- Sr–Lu pair (neutral atoms, isolated), lowest electronic state found, unrestricted calculation: scalar-relativistic LDA (remark: unlike r2SCAN's) Nα − Nβ at R = 0.5 Å 1, Nα − Nβ at R = 0.6 Å 1, Nα − Nβ at R = 0.7 Å 1